{"compound": "Ti₅RuAlC₃", "space_group": "R3m, no. 160", "system": "+1% uniaxial strain parallel to [0001]", "method": "PBE", "V/N [Å³/atom]": 12.8}
{"compound": "Ga₃Se₂S", "system": "free-standing 2D crystal, biaxial strain ε∥ = +1.5%", "method": "AM05", "ionisation energy [eV]": 5.78}
{"compound": "Li₂InSb", "space_group": "P4/mmm, no. 123", "system": "(001) in-plane biaxial strain of +2.4%", "method": "revPBE", "DOS near EF (about ±0.2 eV) [states/eV per atom]": 0.306}
{"compound": "lithium zinc antimonide", "space_group": "P6₃mc, no. 186", "system": "-1.2% uniaxial strain parallel to [010]", "method": "AM05+U", "mh* (harmonic average over directions) [m₀]": 0.215}